Q: What does rev-vdW-DF2 give for Ru(cyclo[CH2CHCHCHCHCH])(CO)3 adsorbed on Ru(10-15) precovered with 5.9 CO per nm² (slab area 1.69 × 10⁻¹⁴ cm² per cell) (remark: an adsorbate's ring lies on the surface, and has nearly left its metal; an adsorbed state may be short-lived)?
A: The shortest bond between an Ru atom of the adsorbate and an Ru atom of the surface is 2.66 Å, the d$_{min}$(C–Ru), adsorbate C to surface Ru is 2.02 Å, the d$_{min}$(O–Ru), adsorbate O to surface Ru is 2.23 Å, the maximum C–C bond distance in the adsorbate is 1.52 Å, the maximum Ru-C bond length within the adsorbate is 2.26 Å and the maximum C-O bond length within the adsorbate is 1.23 Å.

Task: estimate the hybrid DFT (HSE06) result for O interstitial (O_i) near the interface, o-Hf$_{0.5}$Zr$_{0.5}$O$_{2}$(100) on a-SiO$_{2}$ (1.6 Å into the orthorhombic Hf0.5Zr0.5O2 from interface 2, bonded to 2 Hf + 1 O + 1 Zr at charge +2, bonded to 1 Hf + 2 Zr at charge -2) (remark: one site in one model; a metastable level; includes a wider rearrangement of the stack; the defect moves or rebonds away from this site; this method missed its lab check).
Answer: thermodynamic transition level ε(-1/-2) relative to the valence band maximum of amorphous SiO$_{2}$ 1.85 eV and E$_{c}$ − E(-1/-2), amorphous SiO$_{2}$ 5.62 eV

Q: What does ωB97M-V//r2SCAN+rVV10 give for the reaction Zn(acnac)2* → Zn vacancy + Zn(acnac)2(g) (acnac = 4-iminopent-2-en-2-olate) at a top Zn atom (originally bonded to 5 F) on ZnF$_{2}$(110) (periodic surface cell, 1.65 nm² in area) (remark: not checked against measurements; a state may be metastable)?
A: The E$_{des}$(etch product) is 3.05 eV.

Q: What does G0W0@ωB97X-D3(BJ)//ωB97X-D3(BJ) give for gaseous SiEtCl3 (name: trichloro(ethyl)silane) (remark: not checked against measurements)?
A: The BE of occupied level 12 (levels counted from the highest, degeneracies grouped) is 21.2 eV, the BE of occupied level 13 (levels counted from the highest, degeneracies grouped) is 24.8 eV, the BE of occupied level 14 (levels counted from the highest, degeneracies grouped) is 25.4 eV and the BE of occupied level 15 (levels counted from the highest, degeneracies grouped) is 26.4 eV.

Task: estimate the ωB97M-V//r2SCAN+rVV10 result for the ligand transfer F* + Hacac → acac* + HF, which hands acac to a top Al atom (originally bonded to 5 F) on amorphous AlF$_{3}$ (a-AlF$_{3}$) (periodic surface cell, 1.39 nm² in area) (remark: not checked against measurements; one site of one small amorphous model).
Answer: adsorption energy E$_{ads}$ prior to reaction, with negative values for exothermic adsorption -2.19 eV, ΔE$_{rxn}$ (separated reactants → adsorbed products, before desorption) -1.05 eV and ΔE$_{rxn}$ (separated reactants → separated products, lowest-energy surface configuration found) -0.57 eV

Task: estimate the PBEsol ΔSCF on r2SCAN+rVV10 geometries result for a C atom (bonded to H and 2 C, and to Mo of the surface; C-C 1.43 to 1.47 Å, C-surface Mo 2.49 Å; one of 3 alike) of intact adsorbed SiPh(OMe)3 on Mo(110) (clean surface) (θ = 0.65 nm⁻²) (remark: its lab check passed, but had no case like this).
Answer: C 1s core-level binding energy relative to E$_{F}$ (calibrated against one experimental peak) 284.78 eV

Task: estimate the RPBE//r2SCAN+rVV10 result for the etch step *Al + *NH2 + HF(g) → *Al-F + NH3(g) (HF turning NH2 into NH3; once the site has reacted with 1 HF) on AlN(10$\bar{1}$0) with each surface Al terminated by one F and each surface N by one H (simulation box with 0.93 nm² in-plane area) (remark: not checked against measurements).
Answer: adsorption energy ΔE$_{ads}$ of the unreacted species (more negative = more strongly bound) -0.18 eV, ΔE (separated reactants → separated products) -1.22 eV, ΔE (separated reactants → adsorbed products) -1.70 eV and desorption energy of the gas-phase product 0.48 eV

Q: What does PBEsol on r2SCAN geometries give for the titanium interstitial (Ti$_\text{i}$) in cubic Ni$_{3}$Si (Pm$\bar{3}$m) (remark: not checked against measurements; it pushes an atom of Ni off its site)?
A: The heat of solution of Ti from bulk titanium is 3.17 eV.

Task: estimate the hybrid DFT (HSE06) result for the chromium interstitial (Cr$_\text{i}$) in alpha-GeSe (remark: a lower state may be missing; less sure for a partly filled d or f shell; a charge may not be stable; this method missed its lab check).
Answer: (+1/0) defect level above the top of the valence band 1.13 eV, (+1/0) defect level below the bottom of the conduction band 0.24 eV, (0/-1) defect level above the top of the valence band 1.16 eV and (0/-1) defect level below the bottom of the conduction band 0.21 eV

Task: estimate the r2SCAN+rVV10 result for t-phase Hf$_{0.25}$Zr$_{0.75}$O$_{2}$ (P42/nmc) with 3.12% Ba (cation-site basis) and 1.56% compensating O vacancies (O-site basis) (fully relaxed Zr$_{24}$Hf$_{7}$BaO$_{63}$ supercell, one special quasi-random structure) (remark: not checked against measurements; the tetragonal cell is distorted, and is tetragonal only on average).
Answer: average ion-clamped dielectric constant ε$_{∞}$ 4.99

Task: estimate the optB86b-vdW on r2SCAN geometries result for a silver-on-aluminum substitution (Ag$_\text{Al}$) in cubic OsAl (Pm$\bar{3}$m) (chemical potentials bounded by the elemental phases or spontaneous vacancy formation, competing compounds not considered) (remark: not checked against measurements).
Answer: Ag impurity formation energy in the Os-rich limit, referenced to bulk Ag 2.63 eV and Ag impurity formation energy in the Al-rich limit, referenced to bulk Ag 3.37 eV

Q: What does HSE06 ΔSCF on r2SCAN+rVV10 geometries give for a surface Hf atom (bonded to 4 F and 4 O; 2.3 Å below the adsorbate-free surface's top heavy atom) beside intact adsorbed H2O2 on fluorinated ($\bar{1}$11) face of monoclinic-phase HfO$_{2}$ carrying 18.3 fluorine atoms per square nanometer (θ = 0.76 nm⁻²) (remark: its lab check passed, but had no case like this; the surface is metastable, as it has a lower form; its calibration, in a metal, may not carry over; a bond of the surface opens; less sure for a transition metal in a compound)?
A: The Hf 4f7/2 core-level binding energy (CLBE, from the surface's pre-adsorption vacuum level, aligned to one measured peak) is 25.03 eV.

Q: What does HISS give for interstitial hydrogen near the interface of SiO$_{2}$ with Si$_{0.5}$Ge$_{0.5}$(001) pseudomorphically strained to Si (1.1 Å into the amorphous SiO2 from interface 2, bonded to 2 Si at charge +1, bonded to 1 Si at charge -1, Fermi level at the VBM of Si0.5Ge0.5, against H2 molecules) (remark: one site in one model; its depth differs with its charge; not checked against measurements)?
A: The defect formation energy in charge state +1 is 0.85 eV.

Task: estimate the rev-vdW-DF2 result for a lone O ad-atom directly on RuO$_{2}$(110), with no layer in between (remark: the same calculation in r2SCAN+rVV10 missed its lab check on barriers).
Answer: hopping barrier along the easiest diffusion direction 1.146 eV

Q: What does hybrid DFT (HSE06) give for C_O with added H near the a-HfO$_{2}$/a-In$_{3}$GaZn$_{2}$O$_{8}$ interface (0.5 Å deep in a-In$_{3}$GaZn$_{2}$O$_{8}$, measured from interface 1) (remark: one site in one model; one charge is only metastable; the passivant doesn't stay bonded at the defect; includes a wider rearrangement of the stack; this method missed its lab check)?
A: The thermodynamic transition level ε(+3/+2) relative to the valence band maximum of amorphous In$_{3}$GaZn$_{2}$O$_{8}$ is 3.49 eV.

Q: What does DFT (r2SCAN) give for (111) cleavage of cubic HfN (Fm$\bar{3}$m) (cleaved between atomic layers 1.31 Å apart, one surface N-terminated and the other Hf-terminated) (remark: r2SCAN probably overstates the clean faces' magnetism)?
A: The unrelaxed separation energy at an opening displacement of 1.05 Å is 4.662 J/m2, the unrelaxed separation energy at an opening displacement of 1.4 Å is 6.224 J/m2, the unrelaxed separation energy at an opening displacement of 1.9 Å is 7.697 J/m2, the unrelaxed separation energy at an opening displacement of 2.6 Å is 8.579 J/m2, the unrelaxed separation energy at an opening displacement of 3.6 Å is 8.991 J/m2 and the decohesion energy for complete rigid separation is 9.353 J/m2.